First-principles data

Formula & System & Theory & Remark & Result \\
\hline
amorphous SiO2 with 4.1 OH per nm² & tetrakis(tert-butoxo)hafnium adsorbed on a full inhibitor layer of acetic acid (bound by AcOH + OH* → C2H3O2* + H2O; 3.4 per nm²), less one molecule per cell,, 1.45 nm² cell & transition-state theory on rev-vdW-DF2//r2SCAN+rVV10 & not checked against measurements; one patch of a glass that a learned potential made; the slab has a lower form; with estimated vibrations & log10 of the molecular desorption rate constant in s⁻¹ at 150 °C 12.6 \\
bare Cu(111) & tetrakis(tert-butoxo)hafnium adsorbed on a full inhibitor layer of aniline (bound by aniline → C6H6N* + ½ H2; 5.4 per nm²), less one molecule per cell,, 1.48 nm² cell & transition-state theory on optB88-vdW//r2SCAN+rVV10 & not checked against measurements; with estimated vibrations & log10 of the molecular desorption rate constant in s⁻¹ at 150 °C 8.2; log10 of the molecular desorption rate constant in s⁻¹ at 250 °C 10.6; log10 of the molecular desorption rate constant in s⁻¹ at 350 °C 12.3 \\
bare TiN(100) slab & bis(tert-butylimido)bis(dimethylamido)molybdenum adsorbed on a full inhibitor layer of pyridine (bound by pyridine → C5H4N* + ½ H2; 4.5 per nm²), less one molecule per cell,, 1.78 nm² cell & transition-state theory on r2SCAN+rVV10 & not checked against measurements; with estimated vibrations & log10 of the molecular desorption rate constant in s⁻¹ at 150 °C 12.3 \\
clean Ru(0001) & tetrakis(dimethylamido)hafnium adsorbed on a full inhibitor layer of butanethiol (bound by BuSH → C4H9S* + ½ H2; 5.7 per nm²), 1.57 nm² cell & transition-state theory on optB88-vdW//r2SCAN+rVV10 & not checked against measurements; with estimated vibrations & log10 of the molecular desorption rate constant in s⁻¹ at 150 °C 11.4; log10 of the molecular desorption rate constant in s⁻¹ at 250 °C 12.9 \\